Computed values

| Crystal | Case | Functional | Remark | Electron affinity E_vac − E_C (bulk E_C, avg. of both faces) [eV] |
|---|---|---|---|---|
| substrate-free ZrO2 film 5 cation layers thick, cut parallel to the (111) plane of the monoclinic P21/c crystal | 49 Å² surface cell, 2 O swapped for NH on each of the top and bottom faces | one-shot HSE06 on r2SCAN+rVV10 orbitals and geometries | not checked against measurements; sensitive to the arrangement of H; the k-mesh can miss a band edge | 1.71 |
| a free-standing (100) film of 8 cation layers cut from anatase (I41/amd) TiO2 | 2×1 cell, with 4 HCl taken up on each face per 72 Å² cell | one-shot HSE06 on r2SCAN+rVV10 orbitals and geometries | not checked against measurements; sensitive to the arrangement of H; one-shot gaps come out too wide in this compound; the k-mesh can miss a band edge | 5.11 |
| substrate-free Hf0.5Zr0.5O2 film 6 cation layers thick, cut parallel to the (100) plane of the antipolar Pbca crystal | bare 2×1 slab, Hf and Zr on alternating cation planes, indices based on a 10.0 × 5.2 × 5.1 Å unit cell | HSE06 on r2SCAN+rVV10 geometries | not checked against measurements; the k-mesh can miss a band edge | 3.69 |
| freestanding HfO2 membrane with (112) faces and 8 cation layers, derived from the tetragonal P42/nmc polymorph | 1 adsorbed HF per face per 36 Å² surface unit cell, indices based on a 3.6 × 3.6 × 5.2 Å unit cell | HSE06 on r2SCAN+rVV10 geometries | not checked against measurements; it may have no barrier to the lower form; sensitive to the arrangement of H; only metastable; the k-mesh can miss a band edge | 3.30 |
| free-standing (100) nanosheet of β-Ga2O3 (C2/m) containing 6 layers of cations | indexed on a 12.2 × 3.0 × 5.8 Å cell, 2×1 cell, with 1 × (O replaced by 2 F) on each face per 35 Å² cell | one-shot HSE06 on r2SCAN+rVV10 orbitals and geometries | not checked against measurements; the k-mesh can miss a band edge | 6.29 |
| a free-standing (10-10) film of 6 cation layers cut from wurtzite (P63mc) GaN | 2×1 cell, with 2 HCl taken up on each face per 33 Å² cell | one-shot HSE06 on r2SCAN+rVV10 orbitals and geometries | not checked against measurements; sensitive to the arrangement of H; the k-mesh can miss a band edge | 5.04 |